Simulation summary

| compound | symmetry | case | functional | result |
|---|---|---|---|---|
| AlB2-type tantalum diboride | No. 191 | Au$_{Ta}$ defect, sublattice concentration 1/24 | optB88-vdW | D(E) averaged from about 0.4 eV below to about 0.4 eV above E$_{F}$ 0.308 states/eV per atom |
| ScTiP | P4/nmm | neutral N interstitial, 48-atom cell | SCAN+rVV10 | D(E) averaged from about 0.4 eV below to about 0.4 eV above E$_{F}$ 0.703 states/eV per atom |
| tetragonal MgHf$_{2}$Zr | No. 99 | In$_{Mg}$ defect, sublattice concentration 1/9 | PBEsol | D(E) averaged from about 0.4 eV below to about 0.4 eV above E$_{F}$ 0.874 states/eV per atom |
| rhombohedral Hf$_{3}$WAl$_{8}$ | No. 160 | Pb$_{Al}$ defect (site 2 of 4), sublattice concentration 1/32 | TASK | D(E) averaged from about 0.4 eV below to about 0.4 eV above E$_{F}$ 0.438 states/eV per atom |
| tetragonal CuRh$_{2}$Se$_{4}$ | No. 141 | Pt$_{Rh}$ defect, sublattice concentration 1/8 | PBEsol | D(E) averaged from about 0.4 eV below to about 0.4 eV above E$_{F}$ 0.417 states/eV per atom |
| Ba4SrGaAl5 | P-6m2 | - | r2SCAN+SOC | D(E) averaged from about 0.4 eV below to about 0.4 eV above E$_{F}$ 0.620 states/eV per atom |
| NbWSi3C5 | P3m1 | neutral Nb vacancy, 40-atom cell | r2SCAN+SOC | D(E) averaged from about 0.4 eV below to about 0.4 eV above E$_{F}$ 0.229 states/eV per atom |
| CaScZn4 | F-43m | Lu substituting for Sc, 1 in 4 | HSE06 | D(E) averaged from about 0.4 eV below to about 0.4 eV above E$_{F}$ 0.405 states/eV per atom |
| Ca3Ni8In | R3m | neutral Ni vacancy (site 1 of 4), 36-atom cell | rMS-RPBEl | D(E) averaged from about 0.4 eV below to about 0.4 eV above E$_{F}$ 0.858 states/eV per atom |
| B20 PtAl | - | Si$_{Pt}$ defect, Si doping level: 3.12% | PBEsol | D(E) averaged from about 0.4 eV below to about 0.4 eV above E$_{F}$ 0.162 states/eV per atom |
| HfTiMoCu | P4mm | - | HSE06 | D(E) averaged from about 0.4 eV below to about 0.4 eV above E$_{F}$ 0.713 states/eV per atom |
| hexagonal TbCuSi | No. 194 | V$_{Tb}$ (q = 0) defect, 24-atom supercell | optPBE-vdW | D(E) averaged from about 0.4 eV below to about 0.4 eV above E$_{F}$ 1.725 states/eV per atom; electron spin polarization in an energy window around E$_{F}$ -71.54 %; M$_{tot}$ per cell 42.25 Bohr magnetons; maximum site-projected spin moment 5.780 Bohr magnetons |
| trigonal HfTaSe$_{3}$Te | No. 156 | - | BEEF-vdW | D(E) averaged from about 0.4 eV below to about 0.4 eV above E$_{F}$ 0.374 states/eV per atom |
| tetragonal BaPtAl$_{6}$ | No. 123 | - | OFR2 | D(E) averaged from about 0.4 eV below to about 0.4 eV above E$_{F}$ 0.287 states/eV per atom |
| hexagonal MgAg$_{6}$Bi | No. 187 | Bi$_{Ag}$ (q = 0) defect (site 2 of 2), 24-atom supercell | HSE06 | D(E) averaged from about 0.4 eV below to about 0.4 eV above E$_{F}$ 0.264 states/eV per atom |
| trigonal Pt$_{4}$SSe$_{5}$Te$_{2}$ | No. 156 | I$_{Te}$ defect (site 1 of 2), sublattice concentration 1/6 | MS1 | D(E) averaged from about 0.4 eV below to about 0.4 eV above E$_{F}$ 0.304 states/eV per atom |
| orthorhombic La$_{3}$Zn$_{2}$Ga | No. 65 | V$_{La}$ (q = 0) defect (next to 4 Ga and 4 Zn), 24-atom supercell | MVS | D(E) averaged from about 0.4 eV below to about 0.4 eV above E$_{F}$ 0.911 states/eV per atom |
| trigonal TaMo$_{2}$ | No. 164 | B$_{i}$ (q = 0) defect, 36-atom supercell | PBEsol | D(E) averaged from about 0.4 eV below to about 0.4 eV above E$_{F}$ 0.537 states/eV per atom |
| trigonal Ta$_{2}$Mo$_{2}$S$_{7}$Te | No. 156 | - | SCAN+rVV10 | D(E) averaged from about 0.4 eV below to about 0.4 eV above E$_{F}$ 0.385 states/eV per atom |
| hexagonal Mg$_{14}$YSn | No. 187 | H$_{i}$ (q = 0) defect, 32-atom supercell | HSE06 | D(E) averaged from about 0.4 eV below to about 0.4 eV above E$_{F}$ 0.399 states/eV per atom |
| tetragonal Sr$_{2}$Rh$_{4}$Sn$_{3}$Sb | No. 115 | V$_{Rh}$ (q = 0) defect (site 1 of 3), 30-atom supercell | HSE06 | D(E) averaged from about 0.4 eV below to about 0.4 eV above E$_{F}$ 0.395 states/eV per atom |
| rhombohedral Cr$_{2}$Ti$_{3}$Hf$_{2}$N$_{7}$ | No. 160 | C$_{N}$ defect (site 2 of 7), C doping level: 14.3% | r²SCAN | D(E) averaged from about 0.4 eV below to about 0.4 eV above E$_{F}$ 0.289 states/eV per atom; electron spin polarization in an energy window around E$_{F}$ -8.58 %; M$_{tot}$ per cell 4.857 Bohr magnetons; maximum site-projected spin moment 2.583 Bohr magnetons |
| orthorhombic Sr$_{7}$Pd$_{2}$Ag$_{2}$ | No. 44 | - | PBEsol | D(E) averaged from about 0.4 eV below to about 0.4 eV above E$_{F}$ 0.596 states/eV per atom |
| trigonal La$_{2}$AgIn$_{3}$ | No. 156 | V$_{La}$ (q = 0) defect (site 2 of 2), 36-atom supercell | PBEsol | D(E) averaged from about 0.4 eV below to about 0.4 eV above E$_{F}$ 0.596 states/eV per atom |